Compound	Case	Method	Remark	Total iron spin population [electrons]	Total gallium spin population [electrons]	Total nitrogen spin population [electrons]
wurtzite gallium mononitride	iron–nitrogen complex (Fe$_\text{Ga}$–N$_\text{i}$), q = +2, S = 2, approximate C1 symmetry	r²SCAN on HSE06 geometries	may be spin-contaminated	3.54	0.07	0.38